First-principles data

| formula | space group | system | method | remark | result |
|---|---|---|---|---|---|
| β-Ga2O3 | C2/m | C on O's site next to Ti on Ga's site, charge 0, spin 1/2, on the Ga site with 6 O at a mean 2.00 Å and the O site with 3 Ga at a mean 1.87 Å, about Cs symmetry, nucleus: Ga with 4 O at 1.83 to 1.87 Å, 3.32 Å from the atom with the most spin, mean of 2 alike | PBEsol on HSE06 geometries | this charge is never the stable one | nuclear quadrupole coupling constant (NQCC) of gallium-69 13.3 MHz; atomic spin population (Voronoi partitioning) 0.000 electrons |
| reaction AlH3(N(CH3)3)* → AlH2(N(CH3)3)* + H* on Al-terminated γ-TiAl(110) precovered with 7.3 Br per nm² | - | A = 1.37 nm² | harmonic transition-state theory on RPBE//rev-vdW-DF2 | the layer has a lower arrangement that the search missed; the surface itself rearranges; counts from the reactant's rearranged layer; the top may be too high, as its layer is in a higher form than the reactant's; may include a further rebuilding of the surface; any barrier to entering the layer is left out; may be too fast, as any rise to the separated fragments isn't counted | log10(reaction probability per collision from the gas) at 300 °C, site blocking by the layer ignored -1.7 |